In-Ga-Zn oxide (amorphous, 1:4:1 metal atomic ratio), O atom (bonded to 1 In and 2 Ga at 1.88 to 2.17 Å), sample 7, generated by quenching, no defect introduced by r²SCAN with semicore states (remark: such values missed their lab check; a learned potential made the glass) -> ¹⁷O quadrupole coupling C_Q (eQV_zz/h) 5.39 MHz
amorphous Ga-Zn oxide (Ga:Zn = 1:5), O atom (bonded to 4 Zn; 3.59 Å from the defect) (the higher in coupling of 2 such) at interstitial H (charge -1; as a hydroxyl; nearest metals Zn at 2.3 Å, Zn at 2.5 Å, Zn at 2.8 Å, Zn at 3.0 Å and Zn at 3.4 Å) by LAK on r²SCAN geometries (remark: such values missed their lab check; a learned potential made the glass; metals trap two of the electrons, and in HSE06 such forms are almost never as stable as charge +1; includes a lasting rearrangement of the glass) -> ¹⁷O quadrupole coupling C_Q (eQV_zz/h) 2.28 MHz
amorphous indium zinc oxide with an atomic In:Zn ratio of 1:5, O atom (bonded to 1 In and 3 Zn; 1.94 Å from the defect) at interstitial H (charge -1; as a hydroxyl; nearest metals Zn at 2.4 Å, Zn at 2.5 Å, Zn at 2.7 Å, Zn at 2.8 Å and In at 2.8 Å) by LAK on r²SCAN geometries (remark: such values missed their lab check; a learned potential made the glass; it may ionize in a larger cell; metals trap two of the electrons, and in HSE06 such forms are almost never as stable as charge +1; includes a lasting rearrangement of the glass) -> ¹⁷O quadrupole coupling C_Q (eQV_zz/h) -1.59 MHz
amorphous indium gallium oxide with an atomic In:Ga ratio of 1:2, O atom (neighbours Ga at 1.95 Å (which has 5 O), Ga at 1.99 Å (5 O), In at 2.15 Å (5 O), In at 2.49 Å (5 O); 2.69 Å from the defect) at an O vacancy holding one H (charge +1; as H on metal; the missing O was bonded to 3 In and 1 Ga; nearest metals Ga at 1.9 Å, In at 2.1 Å, In at 2.3 Å, In at 2.7 Å and In at 3.6 Å) by r2SCAN (remark: such values missed their lab check; a learned potential made the glass; the sign means little, as η is near 1) -> ¹⁷O quadrupole coupling C_Q (eQV_zz/h) 2.34 MHz, η (EFG) 0.97
amorphous indium gallium oxide with an atomic In:Ga ratio of 1:1, O atom (bonded to 3 Ga at 1.86 to 2.02 Å), sample 5, generated by quenching, no defect introduced by r²SCAN with semicore states (remark: such values missed their lab check; a learned potential made the glass) -> ¹⁷O quadrupole coupling C_Q (eQV_zz/h) 4.58 MHz
amorphous indium gallium oxide with an atomic In:Ga ratio of 1:5, O atom (bonded to 3 Ga at 1.88 to 1.92 Å), sample 4, generated by quenching, no defect introduced by r²SCAN with semicore states (remark: such values missed their lab check; a learned potential made the glass) -> ¹⁷O quadrupole coupling C_Q (eQV_zz/h) 5.46 MHz
amorphous indium gallium oxide with an atomic In:Ga ratio of 2:1, O atom (bonded to 4 In; 3.12 Å from the defect) at an O vacancy (charge +2; the missing O was bonded to 4 In; nearest metals In at 2.3 Å, In at 2.4 Å, In at 2.5 Å, In at 2.8 Å and In at 3.0 Å) by LAK on r²SCAN geometries (remark: such values missed their lab check; a learned potential made the glass) -> ¹⁷O quadrupole coupling C_Q (eQV_zz/h) 3.66 MHz
In-Ga-Zn oxide (amorphous, 2:1:3 metal atomic ratio), O atom (of a hydroxyl; neighbours Zn at 2.12 Å (which has 4 O), In at 2.24 Å (6 O), In at 2.26 Å (5 O); H at 1.006 Å; 1.01 Å from the defect) at interstitial H (charge -1; as a hydroxyl; nearest metals Zn at 2.6 Å, Zn at 2.6 Å, In at 2.6 Å, In at 2.8 Å and In at 2.8 Å) by LAK on r²SCAN geometries (remark: such values missed their lab check; a learned potential made the glass; it may ionize in a larger cell; metals trap two of the electrons, and in HSE06 such forms are almost never as stable as charge +1; includes a lasting rearrangement of the glass) -> ¹⁷O quadrupole coupling C_Q (eQV_zz/h) -4.10 MHz, η (EFG) 0.66
amorphous Ga-Zn oxide (Ga:Zn = 5:1), O atom (bonded to 2 Ga and 1 Zn; 2.94 Å from the defect) at an O vacancy holding two H (charge 0; as two H on metals; the missing O was bonded to 3 Ga; nearest metals Ga at 1.8 Å, Ga at 2.1 Å, Ga at 2.2 Å, Ga at 3.1 Å and Zn at 3.4 Å) by LAK on r²SCAN geometries (remark: such values missed their lab check; a learned potential made the glass) -> ¹⁷O quadrupole coupling C_Q (eQV_zz/h) 4.28 MHz
In-Ga-Zn oxide (amorphous, 4:1:1 metal atomic ratio), O atom (bonded to 4 In; 2.83 Å from the defect) at an O vacancy (charge 0; the missing O was bonded to 3 In and 1 Zn; nearest metals In at 1.9 Å, In at 2.2 Å, Zn at 2.5 Å, In at 2.6 Å and Ga at 3.2 Å) by HSE06 on r²SCAN geometries (remark: such values missed their lab check; a learned potential made the glass) -> ¹⁷O quadrupole coupling C_Q (eQV_zz/h) 2.89 MHz
amorphous Ga-Zn oxide (Ga:Zn = 2:1), O atom (of a hydroxyl; neighbours Ga at 1.89 Å (which has 5 O), Zn at 1.95 Å (4 O); H at 0.968 Å; 0.97 Å from the defect) at interstitial H (charge +1; as a hydroxyl; nearest metals Zn at 2.4 Å, Ga at 2.4 Å, Ga at 2.6 Å, Zn at 2.6 Å and Ga at 2.8 Å) by HSE06 on r²SCAN geometries (remark: such values missed their lab check; a learned potential made the glass; includes a lasting rearrangement of the glass) -> ¹⁷O quadrupole coupling C_Q (eQV_zz/h) 7.34 MHz, η (EFG) 0.68
amorphous indium zinc oxide with an atomic In:Zn ratio of 1:2, O atom (bonded to 1 In and 3 Zn; 3.23 Å from the defect) at an O vacancy (charge 0; the missing O was bonded to 3 In and 2 Zn; nearest metals Zn at 1.6 Å, In at 1.9 Å, In at 2.4 Å, Zn at 2.4 Å and In at 2.7 Å) by LAK on r²SCAN geometries (remark: such values missed their lab check; a learned potential made the glass; includes a lasting rearrangement of the glass) -> ¹⁷O quadrupole coupling C_Q (eQV_zz/h) 1.88 MHz
amorphous gallium zinc oxide with an atomic Ga:Zn ratio of 1:2, O atom (bonded to 1 Ga and 2 Zn; 2.98 Å from the defect) (the higher in coupling of 2 such) at an O vacancy with one H 4.0 Å away (charge -1; as H on metal; the missing O was bonded to 1 Ga and 2 Zn; the metals nearest to the vacant site are Zn at 1.4 Å, Zn at 1.7 Å, Ga at 2.1 Å, Ga at 3.1 Å and Zn at 3.2 Å) by LAK on r²SCAN geometries (remark: such values missed their lab check; a learned potential made the glass; metals trap two of the electrons, and in HSE06 such forms are almost never as stable as charge +1) -> ¹⁷O quadrupole coupling C_Q (eQV_zz/h) 3.89 MHz
amorphous indium zinc oxide with an atomic In:Zn ratio of 2:1, O atom (bonded to 3 In and 1 Zn; to 4 In without the defect; 2.74 Å from the defect) at an O vacancy holding one H (charge -1; as H on metal; the missing O was bonded to 2 In and 1 Zn; nearest metals In at 1.4 Å, In at 2.0 Å, Zn at 3.1 Å, Zn at 3.2 Å and In at 3.7 Å) by r2SCAN (remark: such values missed their lab check; a learned potential made the glass; metals trap two of the electrons, and in HSE06 such forms are almost never as stable as charge +1; includes a lasting rearrangement of the glass; the sign means little, as η is near 1) -> ¹⁷O quadrupole coupling C_Q (eQV_zz/h) -1.60 MHz, η (EFG) 0.98
amorphous Ga-Zn oxide (Ga:Zn = 1:1), O atom (bonded to 2 Ga and 1 Zn; 3.19 Å from the defect) at an O vacancy holding one H (charge -1; as H on metal; the missing O was bonded to 2 Ga and 1 Zn; nearest metals Ga at 1.9 Å, Zn at 2.1 Å, Ga at 2.6 Å, Zn at 3.0 Å and Zn at 3.1 Å) by HSE06 on r²SCAN geometries (remark: such values missed their lab check; a learned potential made the glass; metals trap two of the electrons) -> ¹⁷O quadrupole coupling C_Q (eQV_zz/h) 4.79 MHz
amorphous indium zinc oxide with an atomic In:Zn ratio of 1:3, O atom (bonded to 4 Zn; 3.71 Å from the defect) at interstitial H (charge -1; as a hydroxyl; nearest metals Zn at 2.3 Å, Zn at 2.5 Å, Zn at 2.7 Å, In at 2.7 Å and In at 2.7 Å) by r2SCAN (remark: such values missed their lab check; a learned potential made the glass; it may ionize in a larger cell; metals trap two of the electrons, and in HSE06 such forms are almost never as stable as charge +1) -> ¹⁷O quadrupole coupling C_Q (eQV_zz/h) 3.46 MHz, η (EFG) 0.69